Q: What does r2SCAN meta-GGA give for the recoil ejection of N from the surface of surface obtained by adding 1.3 N atoms per nm² to bare Ru(0001) (kick along the outward normal to the N atom, which has 3 N-Ru bonds to the surface and is outermost, 0.76 nm² cell at 0 K)?
A: The mean length of its N-Ru bonds to the surface before the kick is 1.92 Å, the QTAIM charge of the kicked N atom prior to the kick is -0.84 e and the mean Bader charge on the bonded Ru neighbors before the kick is 0.22 e.